Compound  Symmetry  System  Functional  Remark  Result
ordered monolayer of NbOI$_{2}$-type TaOClBr with alternating Cl and Br bridges whose metals pair up across Cl  -  relaxed from a polar start  PBEsol with spin-orbit coupling  not checked against measurements; it has no polar well  valence band maximum at the S point with respect to the top-surface vacuum level -5.578 eV; E$_{C}$(Y) − E$_{vac}$,top -4.778 eV
4H-SiC  P63mc  F on C's site next to vanadium (V, which isn't a vacancy) on Si's site, 4H polytype, charge +2, spin 1, on the hexagonal site of C and the quasi-cubic site of Si, about C1 symmetry, nucleus: Si with 4 C at 1.85 to 1.91 Å, 3.1 Å from the atom with the most spin, mean of 2 alike  DD-PBE0 on HSE06 geometries  -  net spin within the atom's Voronoi cell 0.008 electrons